Formula, System, Theory, Remark, Shortest Ru-Al distance from the solute [Å], Shortest Ru-Ti distance from the solute [Å], Hirshfeld magnetic moment of the Ru solute [μB], Voronoi volume of the Ru solute [Å³]
Ru substituting for Sc at the coincidence interface of Al3Sc(111) with Ti(0001), "most stable site, one solute atom per 0.87 nm², matched at 1:4 surface cells, rotated by 0°, Ti strained by -1.6% and -1.6%", r2SCAN meta-GGA, "an idealized interface, with no sites tried inside the Ti", 2.54, 3.25, 0.00, 15.7